Computed values

With PET-OMat-S (machine-learned potential), we obtain for MnCoNi<sub>14</sub> in Amm2 (-2.4% uniaxial deformation along [010]) a volume per atom of 10.8 Å^3/atom. Calculations on PbCdSn<sub>2</sub>TeSe<sub>3</sub> in Pmm2 with DFT-PBEsol yield a volume per atom of 27.0 Å^3/atom. With rMS-RPBEl, we obtain for Fe2TeSeS2 in Pm (at 4 GPa) a volume per atom of 15.8 Å^3/atom. With BEEF-vdW, we obtain for La<sub>3</sub>LuCo<sub>4</sub>Sn<sub>2</sub> in Amm2 (4.5 GPa) a volume per atom of 20.6 Å^3/atom.